* the gas-phase ion-pair formation e⁻ + GeCl(NH2) → Ge(NH2)⁺ + Cl⁻ + e⁻: CCSD(T)//ωB97X-D3(BJ) (remark: not checked against measurements) thermochemical threshold energy at 0 K 7.46 eV
* clean Cu(111), reaction C2H5S* + H2 → EtSH + H* at a full inhibitor layer of ethanethiol (bound by EtSH → C2H5S* + ½ H2; 6.1 per nm²), 1.48 nm² supercell, gas pressure 10 Pa: transition-state theory on optB88-vdW//r²SCAN+rVV10 (remark: r2SCAN+rVV10 missed its lab check on layers' densities and losses) Arrhenius activation energy of desorption of the gaseous product (250 °C) 0.56 eV, log10 of the rate constant of desorption of the gaseous product in s⁻¹ (250 °C) 11.3
* α-quartz SiO2(10-10) with 7.6 vicinal silanols per nm², etch step (*O)3Si(OH) + HCl(g) → (*O)3SiCl + H2O(g) (HCl replacing OH), 1.31 nm² surface cell: HSE06-D3(BJ)//r²SCAN+rVV10 with a ωB97M-V cluster correction (remark: r2SCAN+rVV10 missed its lab check on barriers) activation barrier (from the adsorbed state) 1.44 eV, transition-state energy (relative to the separated reactants) 1.03 eV, reverse barrier (from the adsorbed products) 1.06 eV
* cassiterite (tin(IV) oxide), V_{O}-Al_{Sn} associate, net charge +2, electron spin 1/2, roughly Cs local symmetry: PBEsol on HSE06 geometries net spin on all the Al atoms -0.01 electrons, net spin on all the O atoms 1.03 electrons, net spin on all the Sn atoms -0.02 electrons
* gaseous CuCl(NH2), name: amidochlorocopper: ωB97M-V//ωB97X-D3(BJ) change in the anion's energy on relaxing from the neutral's geometry -0.10 eV
* amorphous InGaZnO4 of low density (5.53 g/cm³), In atom (neighbours O at 2.09, 2.10, 2.10, 2.12 and 2.15 Å; nearest metal Zn at 3.19 Å; 2.67 Å from the defect) at interstitial H (charge +1; as a hydroxyl; nearest metals Ga at 2.5 Å, In at 2.7 Å, In at 2.7 Å, In at 2.8 Å and Zn at 3.1 Å): LAK on r²SCAN geometries (remark: such values missed their lab check, which had only other elements; a learned potential made the glass) quadrupole coupling C_Q of ¹¹⁵In 271 MHz, field-gradient asymmetry η 0.21
* isolated neutral Na–As atom pair, lowest electronic state found, relative to the separated-atom limit: scalar-relativistic MP2 (remark: not checked against measurements) interaction energy (0.5 Å apart) 734.8 eV, interaction energy (0.6 Å apart) 433.8 eV, interaction energy (0.7 Å apart) 259.0 eV, interaction energy (0.8 Å apart) 153.7 eV, interaction energy (0.9 Å apart) 93.25 eV, interaction energy (1 Å apart) 58.60 eV
* dangling bond on a silicon atom with two Si and one O nearest neighbors, in the vicinity of the interface of the Si(001)/SiO2/HfO2 stack, 0.6 Å into the Si from interface 1, the upper (001) face of Si against SiO2, total charge 0, reaction: Si• + H2S → Si-SH + H: HISS (remark: one path at one site in one model; the released atom ends up bonded, not free; not checked against measurements) reaction energy (final less initial state) -1.05 eV
* copper dialuminide (I4/mcm, #140), vacancy-mediated Sn diffusion, substitutional on the Al site, paired with an Al vacancy, chemical potentials limited by the elemental phases or spontaneous vacancy formation, competing compounds neglected: DFT (r2SCAN) (remark: this method missed its lab check; an upper bound; diffusion in real samples may be far faster) activation energy of diffusion with equilibrium vacancies (Cu-rich) 1.63 eV, activation energy of diffusion with equilibrium vacancies (Al-rich) 1.87 eV
* monoclinic zirconium(IV) oxide, Mo_{Zr} defect, spin-polarized, total moment 1 μB at charge state +1 and 2 μB at charge state 0: HISS (remark: this method missed its lab check) transition level above valence band (+1/0) 2.94 eV, transition level below conduction band (+1/0) 3.20 eV
* cerium-doped tetragonal-phase ZrO2 (P42/nmc), doping level 6.25% of cation sites, epitaxial constraint: polar phase (111), biaxial strain +1%, orientation of lowest energy for this phase, 1 SQS, Zr30Ce2O64: r²SCAN+rVV10 (remark: this method missed its lab check) mean static permittivity (at fixed strain) 54.0, static permittivity normal to the film (at fixed strain, with its fourfold axis at about 55° to the film's normal) 38.9, lowest principal static permittivity (at fixed strain) 19.1, middle principal static permittivity (at fixed strain) 51.5, highest principal static permittivity (at fixed strain) 91.4
* the aqueous conversion of [Zn(C2H4N4)(H2O)5]²⁺ (octahedral, singlet, ligand bound by 1 ring N, protonated at ring N) to [Zn(C2H4N4)(H2O)4]²⁺ (trigonal bipyramidal, singlet, ligand bound by 1 ring N, protonated at ring N), balanced by liquid water; ligand, in any protonation state: 3-amino-1,2,4-triazole: PBE0-D3(BJ)/SMD//B3LYP-D4 with no outer waters (remark: not checked against measurements) standard Gibbs energy change at 25 °C 5.1 kJ/mol
* gaseous MoO2Cl(NMe2), name: chloro(dimethylamido)dioxomolybdenum: PBE0-D3(BJ)//ωB97X-D3(BJ) (remark: not checked against measurements) vertical ionization energy 9.49 eV, adiabatic ionization energy 8.98 eV, vertical electron affinity 0.65 eV, adiabatic electron affinity 1.62 eV, anion vertical detachment energy 2.58 eV
* Mo(CO)4 adsorbed on Mo(110): rev-vdW-DF2 net Bader charge on the adsorbate -3.43 e, work function change on adsorption (one adsorbate per 1.12 nm²) 0.32 eV, highest harmonic wavenumber of the adsorbate 1490 cm-1
* non-crystalline In–Ga–Zn oxide with [In]:[Ga]:[Zn] = 4:2:3, O atom (bonded to 2 In and 1 Zn; 3.75 Å from the defect) at an O vacancy holding one H (charge -1; as H on metal; the missing O was bonded to 1 In, 1 Ga and 2 Zn; nearest metals In at 1.4 Å, In at 2.1 Å, In at 2.1 Å, Zn at 3.0 Å and Ga at 3.4 Å): HSE06 on r²SCAN geometries (remark: such values missed their lab check; a learned potential made the glass; metals trap two of the electrons, and in HSE06 such forms are almost never as stable as charge +1) quadrupole coupling C_Q of ¹⁷O 5.62 MHz
* wurtzite aluminium nitride (P6_3mc, #186), P_{Al} defect, charge q = 0, n_def = 1×10²⁰ cm⁻³: HSE06 (partly with r²SCAN force constants) + T-matrix and Boltzmann transport (remark: the same calculation in r2SCAN missed its lab check) lattice thermal conductivity at 300 K (perpendicular to c) 144 W/(m K), lattice thermal conductivity at 300 K (along c) 127 W/(m K)